- titanium(III) chloride, sheet: DFT-r2SCAN ionization energy 5.8 eV
- Tl2Ga2SeSTe2, sheet: HSE06+D3(BJ) (remark: doubtful) ionization energy 5.6 eV